Computed values

AlB2-type ScB$_{2}$ (10-12) by DFT-r2SCAN → surface energy 3.07 J/m²
LaO (01-15) (P-3m1) by r2SCAN+rVV10 → surface energy 0.93 J/m²
Sc$_{2}$TaN$_{3}$ (10-11) (P6$_{3}$/mmc) by DFT-r2SCAN → surface energy 2.44 J/m²
Cr5B3 (I4/mcm), (111) surface, no spin by DFT-r2SCAN → surface energy 3.84 J/m²
SiP2O7 (P63/m), (21-30) surface by r2SCAN+rVV10 (remark: perhaps lowered by a distortion) → surface energy 1.27 J/m²
ordered Sn$_{0.5}$Ge$_{0.5}$Te (111) (Pm) by r2SCAN+rVV10 → surface energy 0.37 J/m²
KPtVS$_{4}$ (001) (P4$_{2}$/mnm) by r2SCAN+rVV10 (remark: may be polar) → surface energy 0.51 J/m²
Ta$_{5}$GaSi$_{3}$ (011) (Pnma) by DFT-r2SCAN → surface energy 1.99 J/m²
CuGa$_{2}$AsTe$_{2}$ (001) (I-4m2) by r2SCAN+rVV10 (remark: may be polar) → surface energy 1.15 J/m²
KNbTeO$_{6}$ (110) (Ima2) by DFT-r2SCAN → surface energy 0.86 J/m²
MgGa$_{2}$SiP$_{4}$ (110) (I-4) by DFT-r2SCAN → surface energy 1.02 J/m²
B2 NiGa (Pm-3m), (221) surface, no spin by DFT-r2SCAN → surface energy 1.42 J/m²
Sb$_{2}$S$_{3}$ (0001) (R-3m) by r2SCAN+rVV10 → surface energy 0.15 J/m²
Mg$_{3}$MoO$_{6}$ (01-12) (R-3) by DFT-r2SCAN → surface energy 1.10 J/m²
ZrPtSi (111) (F-43m) by DFT-r2SCAN → surface energy 1.89 J/m²
Zr3Ti3W4Se6S14 (P3), (0001) surface by r2SCAN+rVV10 → surface energy 0.15 J/m²
NaBaSnTaO$_{6}$ (001) (P4$_{2}$/mmc) by DFT-r2SCAN (remark: may be polar) → surface energy 1.34 J/m²
ZrRhSb (100) (Pnma) by DFT-r2SCAN → surface energy 1.72 J/m²
Sr$_{5}$O$_{4}$(O$_{2}$) (C2/m), (30-1)-oriented surface by DFT-r2SCAN → surface energy 0.45 J/m²
FeGeSi30 (P1), (111) surface, no spin by DFT-r2SCAN (remark: may be polar) → surface energy 1.51 J/m²
UTaC2 (Pnma), (010) surface by DFT-r2SCAN → surface energy 2.58 J/m²
Co$_{5}$Pt$_{4}$Ge (100) (P4/m) by DFT-r2SCAN → surface energy 1.84 J/m²
MgCl$_{2}$ (210) (P4$_{2}$/mnm) by DFT-r2SCAN → surface energy 0.29 J/m²
TiSb$_{2}$ (101) (I4/mcm) by r2SCAN+rVV10 → surface energy 1.17 J/m²